Simulation summary

Crystal & System & Theory & Remark & Distance from the attacked C to the double bond's other C [Å] & C–N distance (attacked atom to the molecule's N) [Å] & Distance between the N of the molecule and the transferred H [Å] & Distance from the double bond's other C to the transferred H [Å] \\
\hline
hydrogenated amorphous carbon with 36 atomic percent hydrogen (simulated as C96H54) & reaction C=C + NH3 → C(NH2)-CH of one molecule with one C=C bond, at one 1.36 Å bond picked for a low transition state, with the attacked C bonded to 3 C, and the double bond's other C to 3 C at angles of 117° and 124° to the bond, in the product & r²SCAN+rVV10 & the glass is a bond-switching model & 1.57 & 1.47 & 2.19 & 1.10 \\